First-principles data

Calculations on substitutional Os on the Ga site in monoclinic Ga2O3 (charge +2, spin 3/2, on the Ga site with 6 O at a mean 2.00 Å, about Cs symmetry, nucleus: Ga with 4 O at 1.82 to 1.92 Å, 3.39 Å from the atom with the most spin) with HSE (remark: the isotropic part lacks core polarization) yield a ⁶⁹Ga A-tensor eigenvalue of least magnitude of 8.15 MHz, a ⁶⁹Ga A-tensor eigenvalue of intermediate magnitude of 8.16 MHz and a ⁶⁹Ga principal hyperfine coupling constant (largest in magnitude) of 12.0 MHz.
Calculations on a near-interface Si dangling bond with two O and one Si back-bonds at SiO2 on Si(001) (model 2) (0.9 Å into the amorphous SiO2 from interface 1, total charge 0, reaction: Si-F + H2O → Si-OH + HF) with HSE06 + transition-state theory with a kT/h prefactor (remark: one path at one site in one model; not checked against measurements) yield a base-10 logarithm of the zero-point-corrected forward rate in s⁻¹ at 125 °C of -4.8 and a base-10 logarithm of the zero-point-corrected forward rate in s⁻¹ at 400 °C of 2.7.
With transition-state theory on RPBE//r²SCAN+rVV10, we obtain for the reaction Ti(NMe2)3* → Ti(NMe2)2* + NMe2* (further dissociation; following Ti(NMe2)4 → Ti(NMe2)3* + NMe2*; the grafted Ti is bonded to three Co of the surface) on bare Co(0001) surface (slab model with a 0.84 nm² lateral cell) (remark: not checked against measurements) a lg(k/s⁻¹) at 100 °C of -9.8, a lg(k/s⁻¹) at 200 °C of -5.2, a lg(k/s⁻¹) at 300 °C of -2.1 and a lg(k/s⁻¹) at 400 °C of 0.0.
Calculations on an O atom (bonded to 3 In and 1 Zn; to 3 In without the defect; 3.82 Å from the defect) at interstitial H (charge +1; as a hydroxyl; nearest metals Zn at 2.4 Å, In at 2.6 Å, Zn at 2.8 Å, Ga at 3.2 Å and Ga at 3.4 Å) in amorphous In-Ga-Zn oxide (In:Ga:Zn = 3:2:1) with LAK on r²SCAN geometries (remark: such values missed their lab check; a learned potential made the glass) yield a ¹⁷O QCC (C_Q) of -3.36 MHz.
With HSE, we obtain for a defect pair of substitutional S on the N site and substitutional Be on the Al site in AlN (charge +1, spin 1/2, about Cs symmetry, nucleus: Al with 4 N at 1.89 to 1.90 Å, 1.9 Å from the atom with the most spin) (remark: the isotropic part lacks core polarization) a principal ²⁷Al hyperfine coupling of smallest magnitude of -25.4 MHz, a ²⁷Al principal hyperfine constant A_ii (middle in magnitude) of -27.5 MHz and a largest-magnitude principal value of the ²⁷Al hyperfine tensor of -28.2 MHz.
Calculations on a surface Ti atom (bonded to 6 O; 1.4 Å below the adsorbate-free surface's top heavy atom) beside intact adsorbed Si(nPr)(OMe)3 on hydroxylated (001) face of anatase-phase TiO2 bearing 4.7 terminal OH groups per square nanometer (adsorbed at a surface density of 0.78 × 10¹⁴ per cm²) with PBEsol ΔSCF on r²SCAN+rVV10 geometries (remark: its lab check passed, but had no case like this; the real surface's full reconstruction is left out; its calibration, in a metal, may not carry over; less sure for a transition metal in a compound) yield a Ti 2p3/2 binding energy (referenced to the vacuum level of the adsorbate-free surface, calibrated to one measured line) of 462.88 eV.
With r²SCAN ΔSCF, we obtain for the metal atom (of those within 4 Å) whose 1s level changes most at an O vacancy (charge +2) in amorphous InGaZnO4 (cooled at 3 K/ps) (remark: not checked against measurements; a learned potential made the glass; some sites include a lasting rearrangement of the glass) a site-to-site variation (1σ) in the In 3d core-level shift across the 15 sites where the atom in question is In of 0.26 eV and a site-to-site variation (1σ) in the Zn 2p core-level shift across the 12 sites where the atom in question is Zn of 0.31 eV.
Calculations on Co on Al's site in α-Al2O3 (R-3c) (charge +1, spin 1/2, about C3 symmetry, nucleus: Al with 6 O at 1.84 to 1.98 Å, 2.8 Å from the atom with the most spin, mean of 3 alike) with HSE (remark: the isotropic part lacks core polarization) yield a ²⁷Al isotropic hyperfine coupling constant of 5.30 MHz and a ²⁷Al anisotropic hyperfine constant b (A∥ = a + 2b) of 1.23 MHz.
Calculations on an O atom (bonded to 3 In and 1 Ga; 3.99 Å from the defect) at an O vacancy (charge 0; the missing O was bonded to 3 In; nearest metals In at 1.7 Å, In at 2.0 Å, In at 2.2 Å, In at 3.2 Å and In at 3.3 Å) in amorphous InGaO_x (In/Ga = 2/1) with HSE06 on r²SCAN geometries (remark: such values missed their lab check; a learned potential made the glass) yield a ¹⁷O QCC (C_Q) of -2.13 MHz.
With RPBE, we obtain for Ta_6 cluster on the clean ZrN(100) surface (lowest-energy structure found, unreacted with the surface) (remark: the same calculation in r2SCAN+rVV10 missed its lab check; a larger cell may hold a lower, longer shape) an energy gain per atom on clustering of isolated adatoms (positive if clustering is favorable) of 1.86 eV, an E_form per atom (vs. bulk metal) of 1.64 eV, an average binding energy per atom of the supported cluster, free-atom reference (positive = bound) of 5.84 eV, a reaction energy for dissociation into adsorbed fragments of 4 and 2 atoms of 2.01 eV and a reaction energy for dissociation into adsorbed fragments of 3 and 3 atoms of 3.77 eV.
Calculations on an O atom (bonded to 2 In and 2 Zn; 3.49 Å from the defect) at an O vacancy with one H 3.4 Å away (charge -1; as H on metal; the missing O was bonded to 1 Ga and 2 Zn; the metals nearest to the vacant site are Zn at 1.6 Å, Zn at 1.7 Å, Zn at 2.1 Å, Zn at 2.2 Å and Zn at 3.3 Å) in amorphous In-Ga-Zn-O (In:Ga:Zn = 1:1:4) with LAK on r²SCAN geometries (remark: such values missed their lab check; a learned potential made the glass; it may ionize in a larger cell; metals trap two of the electrons, and in HSE06 such forms are almost never as stable as charge +1; includes a lasting rearrangement of the glass) yield a ¹⁷O QCC (C_Q) of -1.83 MHz.
Calculations on O-site F in amorphous Ga-Zn mixed oxide ([Ga]:[Zn] = 1:2) (mean over sites, E_F = E_CBM, vs. ½F2 and ½O2) with DD-PBE0 (remark: a learned potential made the glass; not checked against measurements; some of its traps are shallow in r2SCAN, and may ionise in a larger cell) yield an E_f (q = -1) of -0.22 eV.
With G0W0@ωB97X-D3(BJ)//ωB97X-D3(BJ), we obtain for gaseous Rh(allyl)(CO)3 (name: (allyl)tricarbonylrhodium) (remark: not checked against measurements) a negative of the energy of occupied level 1 relative to vacuum, counted from the highest, degenerate levels grouped of 7.9 eV, a negative of the energy of occupied level 2 relative to vacuum, counted from the highest, degenerate levels grouped of 8.9 eV, a negative of the energy of occupied level 3 relative to vacuum, counted from the highest, degenerate levels grouped of 9.0 eV, a negative of the energy of occupied level 4 relative to vacuum, counted from the highest, degenerate levels grouped of 10.0 eV, a negative of the energy of occupied level 5 relative to vacuum, counted from the highest, degenerate levels grouped of 10.2 eV and a negative of the energy of occupied level 6 relative to vacuum, counted from the highest, degenerate levels grouped of 11.6 eV.
Calculations on the gas-phase ligand exchange Zr(CH3)Cl3 + Al(CH3)3 → Zr(CH3)2Cl2 + Al(CH3)2Cl with collision-limit rate theory on ωB97M-V//ωB97X-D3(BJ) (remark: not checked against measurements; no saddle was found, and the real rate may be far lower) yield a log10 of an upper bound on the high-pressure-limit rate coefficient in cm³ molecule⁻¹ s⁻¹ at 100 °C of -12.0, a log10 of an upper bound on the high-pressure-limit rate coefficient in cm³ molecule⁻¹ s⁻¹ at 200 °C of -11.2, a log10 of an upper bound on the high-pressure-limit rate coefficient in cm³ molecule⁻¹ s⁻¹ at 300 °C of -10.7 and a log10 of an upper bound on the high-pressure-limit rate coefficient in cm³ molecule⁻¹ s⁻¹ at 400 °C of -10.4.
With r²SCAN+rVV10, we obtain for substitutional N_O defect at the (010) 180° domain wall of Pca2_1 HfO2 (with the tetragonal pattern kept and the polar layers in register, at -2% biaxial strain across the polar axis, charge -1, defect at (0.25, 0.75, 0.25) of the non-polar parent's cell, 3-fold O site, one defect per 52 Å² of wall, wall moving with oxygen staying in its cation tetrahedron) (remark: not checked against measurements; the wall slides freely from some places; uncorrected for its images' field, which can attract the wall) a highest overall energy barrier for domain-wall motion past the defect in the easier direction of 0.517 eV and a maximum cumulative energy rise as the domain wall passes the defect, harder direction of 0.518 eV.
With transition-state theory on RPBE with PBEsol's prefactor, we obtain for a single Pt adatom on the Rh(111) surface (remark: the same calculation in r2SCAN+rVV10 missed its lab check on barriers; only a scale, as the barrier is under 3 kT) a k_hop per path along the easiest direction (T = 400 °C) of 7.5e+10 s⁻¹.
Calculations on a defect pair of substitutional Ga on the Si site and substitutional B on the C site in 4H-CSi (charge-state-specific ground-state geometry) with HSE (remark: the pair may not be bound; not checked against measurements) yield an ε(-1/-2) − E_VBM at ΔV/V = -1.5% (hydrostatic) of 1.946 eV, an ε(-1/-2) − E_VBM at ΔV/V = +1.5% (hydrostatic) of 1.917 eV, a defect level E(-1/-2) − E_v, (001) biaxial strain of -2% of 1.962 eV, a defect level E(-1/-2) − E_v, (001) biaxial strain of +2% of 1.759 eV, a Fermi level above E_V at which the stable charge state changes between -1 and -2, for the lowest-energy defect orientation at -1% strain under uniaxial stress along [100] of 1.910 eV and a Fermi level above E_V at which the stable charge state changes between -1 and -2, for the lowest-energy defect orientation at +1% strain under uniaxial stress along [100] of 1.915 eV.
Calculations on the reaction (CH3)3CNH2* → CH3C(CH2)(CH3)NH2* + H* on Mo(110) precovered with 10.7 NH per nm² (1.12 nm² cell) with harmonic transition-state theory on RPBE//rev-vdW-DF2 (remark: may be too fast, as any rise to the separated fragments isn't counted) yield a log10(s_r) at 300 °C, with s_r the reactive sticking coefficient without blocking by the layer of -24.0.
Calculations on the pre-reactive complex for the oxidative addition reaction NiCl2 + N2H4 → Ni(NH2)2Cl2 in the gas phase (triplet electronic state) with r²SCAN-D4//ωB97X-D3(BJ) (remark: not checked against measurements) yield an enthalpy minus the summed enthalpies of the isolated reactants, all at 298 K of -132.1 kJ mol⁻¹.
Calculations on gaseous Ti(CH2Ph)Cl3⁺ (doublet, cation of: (benzyl)trichlorotitanium) with ωB97X-D3(BJ) yield a distance from central Ti to ligand C of 2.175 angstrom, a distance from central Ti to ligand Cl of 2.138 angstrom, a smallest angle subtended at titanium by its carbon and chlorine neighbours of 102 deg, a largest carbon–titanium–chlorine bond angle of 106 deg, a smallest Cl–Ti–Cl bond angle of 113 deg and a ∠(Cl–Ti–Cl)_max of 114 deg.
With r²SCAN molecular dynamics, we obtain for a primary P recoil in GaP (#216) (one simulation of a primary knock-on atom with 4 bonds to gallium, 0 K cell of 144 atoms, launched with 14.3 eV roughly 3° off [-1-1-1] and 3° from head-on toward a bonded neighbor, launch line passing 0.1 Å from the gallium atom 2.4 Å ahead) (remark: the pseudopotentials are a few % off in the closest collision) a time at which the potential energy reaches its maximum of 183.0 fs, a PKA displacement at the potential energy maximum of 0.96 angstrom, a minimum Ga–Ga pair separation r_min attained in the simulation box of 2.47 angstrom, a shortest Ga-P interatomic distance in the supercell during the trajectory of 1.57 angstrom and a minimum P–P pair separation r_min attained in the simulation box of 2.62 angstrom.
With CCSD(T)//ωB97X-D3(BJ), we obtain for the gas-phase ion-pair formation e⁻ + FeCp(CO) → Fe(CO)⁺ + Cp⁻ + e⁻ (remark: not checked against measurements; some of this molecule's thresholds have a large triples correction) a thermochemical reaction threshold ΔE(0 K) of 9.29 eV.
With HSE06 on r²SCAN geometries, we obtain for an O atom (bonded to 2 Ga and 1 Zn; 3.64 Å from the defect) at interstitial H (charge -1; as a hydroxyl; nearest metals Ga at 2.4 Å, Ga at 2.5 Å, Ga at 2.6 Å, Ga at 2.6 Å and Ga at 2.9 Å) in amorphous GaZnO_x (Ga/Zn = 5/1) (remark: such values missed their lab check; a learned potential made the glass; metals trap two of the electrons; includes a lasting rearrangement of the glass) a ¹⁷O QCC (C_Q) of 4.66 MHz.
Calculations on Zn substituting for Ti at the (113) twin boundary in C54 TiSi2 (one solute atom per 0.72 nm², with a the shortest axis and c the longest) with RPBE (remark: not checked against measurements; the fracture surfaces are metastable) yield a solute-induced change in the work of separation per solute atom in the Rice-Wang model, solute staying where cleavage leaves it (negative = embrittling) of -0.61 eV.